Computed values

We ran MACE-MPA-0 (machine-learned potential) on Pt_Al in CsCl-type IrAl (1/16 substitution) and found that its substitution energy is 2.86 eV. We ran PET-OMat-S (machine-learned potential) on Hg_Al (next to 2 Al and 6 Cu) in monoclinic Ca-Cu-Al compound Ca2Cu7Al3 in #10 (1/6 substitution) and found that its substitution energy is 0.50 eV. When Mn_Si in β-yttrium pyrosilicate in #12 (1/6 substitution) is calculated with r2SCAN-L (remark: doubtful: it includes the strain energy of another functional's geometry), the substitution energy is 4.51 eV. When Ga substituting for Cd in cubic RbCdF3 in Pm-3m (1 in 7) is calculated with GGA-PBEsol, the substitution energy is -0.41 eV. When Sr_Lu in cubic barium lutetium tungsten oxide (Ba2LuWO6) in #225 (1/4 substitution) is calculated with MS-B86bl (remark: doubtful: it includes the strain energy of another functional's geometry), the substitution energy is 1.62 eV. We ran GGA-PBEsol on Co_Ir in D019 WIr3 (1/18 substitution) and found that its substitution energy is 0.38 eV. When O_Cl in cubic K2SCl6 in #225 (1/24 substitution) is calculated with GGA-PBEsol, the substitution energy is -0.27 eV. We ran HSE on Bi substituting for Sb (4-fold site) in La2Pd4AuSb3 in C222 (1 in 9) and found that its substitution energy is 0.56 eV. When P substituting for V in VSe in P63/mmc (1 in 18) is calculated with r²SCAN (remark: not the ground state), the substitution energy is 3.03 eV. When In_Al in A15 V3Al (1/8 substitution) is calculated with HSE, the substitution energy is 0.54 eV. We ran optB88-vdW on In_Y (site 1 of 2) in bixbyite yttria (1/16 substitution) (remark: doubtful: it includes the strain energy of another functional's geometry) and found that its substitution energy is 5.80 eV. We ran vdW-DF2 on Ca_Zr in cubic zirconium cobalt germanide (Zr4Co7Ge6) in #229 (1/8 substitution) (remark: doubtful: it includes the strain energy of another functional's geometry) and found that its substitution energy is 0.50 eV. We ran GGA-PBEsol on Li_Sn in L12 Pt3Sn (1/8 substitution) and found that its substitution energy is -0.05 eV. When Hf_Zr (12-fold site) in orthorhombic zirconium nickel silicide (Zr3Ni4Si4) in #71 (1/9 substitution) is calculated with DFT-LDA (remark: doubtful: it includes the strain energy of another functional's geometry), the substitution energy is 0.04 eV. When Bi_W in tetragonal V-W-Cr compound VWCr2 in #123 (1/8 substitution) is calculated with GGA-PBEsol, the substitution energy is 2.68 eV. When P_As in hexagonal Zr4SnC2As in #187 (1/4 substitution) is calculated with MACE-MPA-0 (machine-learned potential), the substitution energy is -0.29 eV. When Fe_Ni in cubic Sc-Ni-Cd compound ScNi4Cd in #216 (1/16 substitution) is calculated with SOGGA, the substitution energy is 0.60 eV. We ran DFT-LDA on Ca substituting for Rb in RbICl in P-1 (1 in 10) (remark: doubtful: it includes the strain energy of another functional's geometry) and found that its substitution energy is -1.32 eV. We ran r2SCAN+SOC on In_Al (site 2 of 4) in rhombohedral aluminum hafnium zirconium carbide (Al4HfZr2C6) in #160 (1/16 substitution) (remark: doubtful: it includes the strain energy of another functional's geometry) and found that its substitution energy is 2.26 eV. When Sr substituting for La in La2Zn3GaGe4 in C222 (1 in 6) is calculated with GGA-PBEsol, the substitution energy is 0.30 eV. We ran GGA-PBEsol on Cd substituting for Ag in Mg4PdAg2 in R-3m (1 in 8) and found that its substitution energy is 0.22 eV. We ran HSE on In_Sb in tetragonal titanium vanadium antimonide (TiV5Sb2) in #115 (1/8 substitution) (remark: doubtful: it includes the strain energy of another functional's geometry) and found that its substitution energy is 2.03 eV. We ran r2SCAN+rVV10 on In_V in orthorhombic niobium vanadium oxide (NbVO5) in #62 (1/4 substitution) and found that its substitution energy is 8.47 eV. We ran r2SCAN+rVV10 on Si_As (site 1 of 5) in monoclinic ordered In0.875Al0.125As0.625Sb0.375 in #6 (1/10 substitution) and found that its substitution energy is 1.53 eV. When Ge substituting for Sn in Ba2ZnSn in P21/m (1 in 8) is calculated with HSE (remark: doubtful: it includes the strain energy of another functional's geometry), the substitution energy is 0.39 eV. We ran PET-OMat-S (machine-learned potential) on Si substituting for As in Cu2HfAs2 in P-3m1 (1 in 18) and found that its substitution energy is 0.40 eV. When Mn substituting for Co in LaCoIn5 in P4/mmm (1 in 4) is calculated with r²SCAN (remark: doubtful), the substitution energy is -0.28 eV. We ran mBEEF on Fe_Cu in trigonal Zr-Ni-Cu-Al compound Zr3NiCu2Al3 in #157 (1/6 substitution) (remark: doubtful: it includes the strain energy of another functional's geometry) and found that its substitution energy is 0.34 eV. We ran AM05 on Cd_Sb (5-fold site) in orthorhombic strontium rhodium bismuth antimonide (Sr2Rh4BiSb3) in #21 (1/9 substitution) (remark: doubtful: it includes the strain energy of another functional's geometry) and found that its substitution energy is 1.52 eV. We ran rVV10 on Cd_In in tetragonal Np-Pd-In compound Np2Pd2In in #127 (1/6 substitution) (remark: not the ground state; doubtful: it includes the strain energy of another functional's geometry) and found that its substitution energy is 0.09 eV. We ran GGA-PBEsol on Ru_Fe in rhombohedral lithium lanthanum iron oxide (LiLa2FeO6) in #148 (1/4 substitution) (remark: not the ground state) and found that its substitution energy is 1.11 eV. When Mo_Sr in orthorhombic strontium copper oxide (SrCu2O3) in #65 (1/6 substitution) is calculated with GGA-PBEsol, the substitution energy is 4.20 eV.